DFT results

compound, symmetry, case, method, A_iso(¹³C) [MHz], dipolar ¹³C hyperfine coupling constant T (A∥ = a_iso + 2T) [MHz], atomic spin population (Voronoi partitioning) [electrons], integrated s spin density inside the atomic PAW sphere [electrons], p-orbital spin population in the atom's PAW sphere [electrons]
4H-SiC, P63mc, "C on Si's site next to interstitial C, 4H polytype, charge -1, spin 1/2, on the quasi-cubic site of Si, about Cs symmetry, nucleus: C with 1 C at 1.58 Å and 3 Si at 1.84 to 1.94 Å, 2.4 Å from the atom with the most spin, mean of 2 alike", HSE06, 45.4, 3.97, 0.041, 0.007, 0.020